First-principles data

We ran LAK on r²SCAN geometries on a Ga atom (bonded to 4 O; 2.58 Å from the defect) at an O vacancy (charge +2; the missing O was bonded to 1 In and 2 Ga; nearest metals Ga at 2.6 Å, In at 2.7 Å, Ga at 2.8 Å, Zn at 3.3 Å and Ga at 3.3 Å) in amorphous indium gallium zinc oxide with an atomic ratio of In:Ga:Zn = 2:1:2 (remark: such values missed their lab check; a learned potential made the glass) and found that its quadrupole coupling C_Q of ⁷¹Ga is 38.6 MHz.
When zinc blende GaN co-doped with 25% Mg and 25% Zr on the cation sites (stress-free, one quasi-random Ga24Mg12Zr12N48 cell) is calculated with r²SCAN+rVV10, the effective coordination number of N is 3.9 and the mean bond length of N is 2.014 Å.
When N on Si's site in zinc-blende SiGe (space group F-43m) (an ordered alloy, in its lowest form at each charge) is calculated with DFT (r2SCAN) (remark: not checked against measurements), the isotropic principal value of the elastic dipole (positive if it expands the crystal) (charge 0) is -10.5 eV.
We ran LAK on r²SCAN geometries on an O atom (bonded to 3 In; 3.07 Å from the defect) at an O vacancy holding two H (charge 0; as two H on metals; the missing O was bonded to 2 In, 1 Ga and 1 Zn; nearest metals Zn at 1.9 Å, Ga at 2.1 Å, In at 2.5 Å, In at 3.1 Å and In at 3.6 Å) in amorphous indium gallium zinc oxide with an atomic ratio of In:Ga:Zn = 3:2:1 (remark: such values missed their lab check; a learned potential made the glass) and found that its quadrupole coupling C_Q of ¹⁷O is 4.21 MHz.
When tetragonal (P42/nmc) Hf0.5Zr0.5O2 with La on 6.25% of the cation sites and Ta on 6.25% of the cation sites (clamped to the polar phase's (001) plane at -2% biaxial strain, in its own lowest orientation, one quasi-random Hf14Zr14La2Ta2O64 cell) is calculated with DFT (PBEsol) (remark: not checked against measurements), the shortest edge of the pseudocubic cell is 4.970 Å, the middle edge of the pseudocubic cell is 5.158 Å and the longest edge of the pseudocubic cell is 5.212 Å.
We ran r²SCAN-D4/SMD//B3LYP-D4 on the aqueous cleavage of the Si-Si bond of Si(SiH3)2(OH)-SiH3 (a cluster model of silicon) by HF (1 further explicit water, etchant at 1 mol/L, associative path) (remark: this method missed its lab check; a lower path may exist) and found that its Gibbs energy barrier at 25 °C (largest rise from the reactants or any minimum reached first) is 140.6 kJ/mol and its log10 of the Eyring rate per bond in s⁻¹ (25 °C, 1 mol/L of etchant) is -11.8.
When rutile TiO2 with 1 Pb for Ti and 2 Ta for Ti in 8 formula units (lowest arrangement found, stress-free, space group Cm, the ideal rutile cell's axes a ≤ b, single domain at 0 K and fixed strain) is calculated with DFT (PBEsol) (remark: the same calculation in r2SCAN+rVV10 missed its lab check; the cell is polar, so this may be a frozen ferroelectric's response; undoped rutile TiO2 comes out much too soft), the permittivity between fields of ±1 MV/cm (along c) is 39.7, the polarization induced by 1 MV/cm (along c, in the stiffer sense) is 3.36 μC/cm², the energy density stored at 1 MV/cm (along c, in the stiffer sense) is 1.67 J/cm³, the polarization induced by 1 MV/cm (along c, in the softer sense) is 3.50 μC/cm² and the energy density stored at 1 MV/cm (along c, in the softer sense) is 1.76 J/cm³.
We ran r²SCAN-D4//ωB97X-D3(BJ) on gaseous Ni(dmap)⁻ (triplet, anion of: (1-dimethylamino-2-propoxo)nickel) (remark: the singlet is spin-contaminated, so the true gap is probably about twice this; a ground state's spin is unsure) and found that its electronic energy of the singlet relative to the triplet is 0.31 eV.
When the gas-phase ion-pair formation e⁻ + SnCl3(NMe2) → SnCl2(NMe2)⁺ + Cl⁻ + e⁻ is calculated with ωB97M-V//ωB97X-D3(BJ) (remark: not checked against measurements), the thermochemical threshold energy at 0 K is 7.70 eV.
When the gas-phase reaction Al(CH3)3 + cyclo[NHSiH2NHSiH2] → Al(NHSiH2NHSiH2CH3)(CH3)2 (second reactant: a molecular model of a silazane ring of two Si; surface modeled: silicon nitride) is calculated with PBE0-D3(BJ)//ωB97X-D3(BJ) (remark: not checked against measurements; the new group bends back onto the metal, which a surface may not allow; a structure keeps a stray imaginary mode), the reaction enthalpy at 298 K is -168.5 kJ/mol.
When the nearest metal to an H on metal at interstitial H (charge -1) in amorphous indium gallium zinc oxide with an atomic ratio of In:Ga:Zn = 2:2:1 is calculated with HSE06 ΔSCF on r²SCAN geometries (remark: not checked against measurements; a learned potential made the glass; without the cell's charged background, about 0.2 eV higher per unit of positive charge; some sites aren't minima in HSE06; some sites include a lasting rearrangement of the glass; most sites probably have a lower form), the core-level In 3d binding-energy shift (relative to its element's mean in the defect-free film, mean over 15 sites where that is In) is -0.18 eV, the core-level In 3d binding-energy shift (relative to its element's mean in the defect-free film, lowest of 15 sites where that is In) is -0.68 eV, the core-level In 3d binding-energy shift (relative to its element's mean in the defect-free film, highest of 15 sites where that is In) is 0.44 eV, the core-level In 3d binding-energy shift (relative to its element's mean in the defect-free film, mean over the 5 sites where it's bonded to 4 O and 1 H) is -0.27 eV and the core-level In 3d binding-energy shift (relative to its element's mean in the defect-free film, mean over the 8 sites where it's bonded to 5 O and 1 H) is -0.17 eV.
We ran RPBE//rev-vdW-DF2 on Ti(N(CH3)2)4 adsorbed on Si-terminated C54-TiSi2(111) precovered with 8.8 Si per nm² (1.82 nm² cell) (remark: the same calculation in rev-vdW-DF2 missed its lab check on clean surfaces; the search may have missed a lower arrangement of the layer; it binds differently on the clean surface) and found that its change in adsorption energy from the clean surface (positive if weaker) is -0.21 eV.